First-principles data

Within r²SCAN, GeSi3O8 (Immm) (+3% biaxial strain in the (010) plane) is found to have a computed band gap of 3.9 eV.
Within PBE+D3(BJ), In3GaSe2S2 (P3m1, No. 156) is found to have a computed band gap of 0.6 eV.
Within LAK, IrAl3 (R-3m) (-1.6% uniaxial strain along [1-100]) is found to have a computed band gap of 0.0 eV.
Within HSE06@PBE, GeBi2Sb2Se7 (P3m1) (remark: doubtful: the step to a band edge, which was taken from another method's bands, may not hold here) is found to have a computed band gap of 0.3 eV.
Within GGA-PBEsol, SnO2 (P6_3/mmc, No. 194) is found to have a computed band gap of 1.7 eV. As measured, SnO2 (tetragonal, P42/mnm) has a band gap of 3.54 eV (300 K).
Within r²SCAN, SiO2 (C222_1, No. 20) (biaxially strained by -1% in the (001) plane) is found to have a computed band gap of 6.4 eV. Measurements on unstrained SiO2 (quartz, P3121) find a band gap of 9.0 eV (approximate).
Within HSE06@PBE, Sr2HfSnO6 (P4/m, No. 83) ((001) plane strained biaxially by +2%, remaining dimensions unchanged) is found to have a computed band gap of 4.9 eV.
Within HSE06@PBE, CdSn2ZnO4 (Imm2, No. 44) (at 6 GPa) is found to have a computed band gap of 0.9 eV.
A free-standing 2D crystal of SnS2 was studied in PBE+D3(BJ), where its computed band gap equals 1.6 eV.
Within HSE06@PBE, wurtzite BP is found to have a computed band gap of 1.8 eV. In experiments on BP (F-43m), the band gap is 2.1 eV.
Pb2SnTiO6 (P4mm) was studied in GGA-PBEsol, where its computed band gap equals 2.2 eV.
Within HSE06, HfZrO4 (P-4m2, No. 115) (biaxially strained by -1.5% in the (100) plane) is found to have a computed band gap of 5.9 eV.
Within r²SCAN, Ga3PAs2 (P3m1, No. 156) is found to have a computed band gap of 1.0 eV.
Au2AgGe (P-6m2, No. 187) was studied in GGA-PBE, where its computed band gap equals 0.0 eV.
In5AlN6 (P3m1, No. 156) was studied in PBE+D3(BJ), where its computed band gap equals 0.0 eV.
Sn4GeS3Te2 (Cm, No. 8) was studied in LDA (remark: doubtful: the gap is so narrow that the bands may be crossed or inverted), where its computed band gap equals 0.1 eV.
Within WC, CdZnAl4O8 (Cm) is found to have a computed band gap of 1.9 eV.
BiAlO3 (R3m) (+2.4% biaxial strain in the (0001) plane) was studied in HSE06@PBE, where its computed band gap equals 4.1 eV.
Within B3LYP, SiS2 (P2_1/c, No. 14) (biaxially strained by +0.5% in the (100) plane) is found to have a computed band gap of 4.5 eV.
Mg3PAs (Pmm2, No. 25) (biaxially strained by -3% in the (010) plane) was studied in HSEsol, where its computed band gap equals 1.4 eV.
A free-standing 2D crystal of BAs was studied in LDA (VWN), where its computed band gap equals 0.7 eV.
1T-TaSe2 (biaxially strained by -2.25% in the (0001) plane) was studied in PBE+D3(BJ), where its computed band gap equals 0.0 eV. As measured, unstrained TaSe2 (2H, P63/mmc) has a band gap of 0 eV (a metal, no gap).
Within revTPSS, ScIn2BN4 (Pm, No. 6) is found to have a computed band gap of 0.7 eV.
Within HSE06+D3(BJ), ZnSiN2 (P3m1, No. 156) (at 10 GPa) is found to have a computed band gap of 2.2 eV.